Ba3HfTi2O9 in P-3m1
functional: r²SCAN
mean Bader basin volume (Ba): 20.8 Å³
mean Bader basin volume (Hf): 9.7 Å³
mean Bader basin volume (Ti): 7.0 Å³
mean Bader basin volume (O): 12.6 Å³